Formula; Symmetry; Case; Theory; Remark; Result
Li4Sm3Ge4; Immm; -; DFT-r2SCAN; -; "real part of the dielectric function at 633 nm 7.3; dielectric loss factor ε″ at 633 nm wavelength 18"
orthorhombic InSbTe3; Pnma; -; r2SCAN+rVV10; -; "average Bader charge of In 0.82 e; average Bader charge of Sb 0.61 e; average Bader charge of Te -0.48 e"
tetragonal ordered Hf1.5Ti0.5Cu; P4mm; -; DFT-r2SCAN; metallic, and in good metals electrons carry most of the heat; "bulk-to-shear modulus ratio 2.16; vl 4.31 km s⁻¹; transverse sound velocity 2.30 km s⁻¹; mean acoustic wave velocity 2.57 km s⁻¹; Debye temperature θD 294 K; κph,min 0.73 W m⁻¹ K⁻¹"
cubic CuInSn; F-43m; -; DFT-r2SCAN; -; "shortest Cu–In bond length 2.75 angstrom; shortest Cu–Sn bond length 2.75 angstrom"
rhombohedral CaHg2TeO6; R-3; -; DFT-HSE06; -; calculated band-gap energy 2.3 eV
tetragonal Y3ScRu4; P4/mmm; Mössbauer hyperfine parameters of 99Ru; DFT-r2SCAN; -; mean IS (vs. metallic Ru) -0.18 mm/s
MnPt2O6; P-31m; -; r2SCAN shifted to the HSE06 gap; -; "calculated absorption edge offset above Eg 0.20 eV; photon energy at which the direct absorption coefficient reaches 10 μm⁻¹ 1.50 eV; α at 589 nm (direct transitions only) 22 per μm; ideal solar cell efficiency for a 0.5 μm thick absorber with direct absorption only 27.0 %"
trigonal CsBaSbF6; P3; -; DFT-r2SCAN; -; V/N 18 Å³ per atom
monoclinic barium titanate; C2/c; -; r2SCAN shifted to the HSE06 gap; -; "photon energy at which the direct absorption coefficient reaches 1 μm⁻¹ 5.01 eV; calculated absorption edge offset above Eg 0.15 eV; photon energy at which the direct absorption coefficient reaches 10 μm⁻¹ 5.14 eV; α at 589 nm (direct transitions only) 0.00 per μm; ideal solar cell efficiency for a 0.5 μm thick absorber with direct absorption only 0.0 %"
Mg5Pd6P; Cmmm; -; DFT-r2SCAN; -; calculated band-gap energy 0.0 eV
tetragonal YPt2Zn9; I41/amd; -; DFT-r2SCAN; -; "distance between nearest zinc atoms 2.53 angstrom; shortest Pt–Zn bond length 2.59 angstrom; shortest Y–Zn bond length 3.24 angstrom"
LaGa4Al2; Immm; -; DFT-r2SCAN; -; "bare conduction-electron plasma energy Ep 3.81 eV; lowest unscreened intraband plasma energy over electric-field directions 1.92 eV; lowest-energy plasmon 13.95 eV; αs (opaque sample) 38 %; daylight transmission at 10 nm thickness 13 %; hyperbolic bandwidth 0.10 eV"